r2SCAN+U predicts that the barium calcium vanadium fluoride BaCa₂VF₈ [P2/m, no. 10] has a field gradient Vzz (Ba) of 2.26 ×10²¹ V/m², a field gradient's asymmetry (Ba) of 0.43, a quadrupole coupling size (Ba) of 12.9 MHz, a highest NQR line (Ba) of 6.64 MHz, a field gradient Vzz (Ca) of 2.50 ×10²¹ V/m² and a field gradient's asymmetry (Ca) of 0.42.
r2SCAN gives DyAgGe [P-62m] a field gradient Vzz (Ag) of -1.61 ×10²¹ V/m² and a field gradient's asymmetry (Ag) of 0.17.
r2SCAN+rVV10 gives Mo₂S₄Te₂W [P3m1, no. 156] a field gradient Vzz (W) of -19.6 ×10²¹ V/m² and a field gradient's asymmetry (W) of 0.00.
r2SCAN predicts that Li₇O₈RbSi₂ [C2/m, no. 12] has a field gradient Vzz (Rb) of 2.16 ×10²¹ V/m², a field gradient's asymmetry (Rb) of 0.54, a quadrupole coupling size (Rb) of 6.98 MHz and a highest NQR line (Rb) of 3.66 MHz.
r2SCAN gives the Mn-Fe-Co compound MnFe₆Co [R-3m, no. 166] a field gradient Vzz (Mn) of -0.61 ×10²¹ V/m², a field gradient's asymmetry (Mn) of 0.00, a quadrupole coupling size (Mn) of 4.89 MHz, a highest NQR line (Mn) of 1.47 MHz, a field gradient Vzz (Co) of -0.15 ×10²¹ V/m² and a field gradient's asymmetry (Co) of 0.00.
r2SCAN predicts that the Nd-Mg-Ni compound Nd₂MgNi₂ [P4/mbm, no. 127] has a field gradient Vzz (Mg) of 0.69 ×10²¹ V/m², a field gradient's asymmetry (Mg) of 0.00, a quadrupole coupling size (Mg) of 3.31 MHz, a highest NQR line (Mg) of 0.993 MHz, a field gradient Vzz (Ni) of 3.65 ×10²¹ V/m² and a field gradient's asymmetry (Ni) of 0.11.
r2SCAN+U+rVV10 gives WO3N2H4 [P3221] a field gradient Vzz (W) of 18.5 ×10²¹ V/m², a field gradient's asymmetry (W) of 0.44, a field gradient Vzz (N) of 8.84 ×10²¹ V/m², a field gradient's asymmetry (N) of 0.87, a quadrupole coupling size (N) of 4.37 MHz and a highest NQR line (N) of 4.23 MHz.
r2SCAN predicts that Rh2CrAl [P4/mmm] has a field gradient Vzz (Al) of 0.62 ×10²¹ V/m², a field gradient's asymmetry (Al) of 0.00, a quadrupole coupling size (Al) of 2.19 MHz and a highest NQR line (Al) of 0.656 MHz.
r2SCAN gives the Cu-Zn-Ga compound Cu₄Zn₃Ga [P4/mmm, no. 123] a field gradient Vzz (Cu) of 0.55 ×10²¹ V/m², a field gradient's asymmetry (Cu) of 0.57, a quadrupole coupling size (Cu) of 2.91 MHz, a highest NQR line (Cu) of 1.53 MHz, a field gradient Vzz (Ga) of 0.12 ×10²¹ V/m² and a field gradient's asymmetry (Ga) of 0.00.
r2SCAN gives the Cr-Rh compound Cr₅Rh [Cmmm, no. 65] a field gradient Vzz (Rh) of 2.24 ×10²¹ V/m² and a field gradient's asymmetry (Rh) of 0.15.
r2SCAN+rVV10 gives the sodium lithium lanthanum bromide NaLi₂LaBr₆ [R3, no. 146] a field gradient Vzz (Na) of 0.193 ×10²¹ V/m², a field gradient's asymmetry (Na) of 0.00, a quadrupole coupling size (Na) of 0.485 MHz, a highest NQR line (Na) of 0.242 MHz, a field gradient Vzz (La) of 3.67 ×10²¹ V/m² and a field gradient's asymmetry (La) of 0.00.
r2SCAN predicts that the Nb-V-Co-Pt compound NbVCoPt [Pmmm, no. 47] has a field gradient Vzz (Nb) of 1.38 ×10²¹ V/m², a field gradient's asymmetry (Nb) of 0.67, a quadrupole coupling size (Nb) of 10.7 MHz, a highest NQR line (Nb) of 1.72 MHz, a field gradient Vzz (V) of -1.84 ×10²¹ V/m² and a field gradient's asymmetry (V) of 0.29.